DFT results

r2SCAN+rVV10 predicts that a 5-layer stack of WSe2 in AbA BcB CbC BaB AbA stacking (sites lettered from the bottom, anions in capitals) (remark: not checked against measurements) has a conduction-band minimum (CBM) located 0.53 of the way from Γ to K, measured from the upper-surface vacuum level of -3.872 eV, a CBM weight on layer 1 from the bottom of 14 %, a CBM weight on layer 2 from the bottom of 31 %, a CBM weight on layer 3 from the bottom of 34 %, a CBM weight on layer 4 from the bottom of 16 % and a CBM weight on layer 5 from the bottom of 5 %. rev-vdW-DF2 with spin-orbit coupling gives a 5-layer stack of BN in Ab Bc Cb Ba Ac stacking (sites lettered from the bottom, anions in capitals) (remark: not checked against measurements) a M-point conduction-band minimum (CBM) measured from the upper-surface vacuum level of -1.603 eV, a CBM weight on layer 1 from the bottom of 2 %, a CBM weight on layer 2 from the bottom of 10 %, a CBM weight on layer 3 from the bottom of 25 %, a CBM weight on layer 4 from the bottom of 33 % and a CBM weight on layer 5 from the bottom of 30 %. rev-vdW-DF2 with spin-orbit coupling predicts that a 5-layer stack of MoS2 in AbA CaC AcA BaB AbA stacking (sites lettered from the bottom, anions in capitals) (remark: not checked against measurements) has a conduction-band minimum (CBM) located 0.53 of the way from Γ to K, measured from the upper-surface vacuum level of -4.568 eV, a CBM weight on layer 1 from the bottom of 2 %, a CBM weight on layer 2 from the bottom of 11 %, a CBM weight on layer 3 from the bottom of 27 %, a CBM weight on layer 4 from the bottom of 43 % and a CBM weight on layer 5 from the bottom of 17 %. r2SCAN+rVV10 gives a 5-layer stack of WS2 in AbA BcB CaC AcA CbC stacking (stacking listed bottom to top, anions in uppercase) (remark: not checked against measurements) a K-valley conduction band edge E$_c$ relative to the vacuum level on the upper side of -4.151 eV, a CBM weight on layer 1 from the bottom of 100 %, a CBM weight on layer 2 from the bottom of 0.00 %, a CBM weight on layer 3 from the bottom of 0.00 %, a CBM weight on layer 4 from the bottom of 0.00 % and a CBM weight on layer 5 from the bottom of 0.00 %.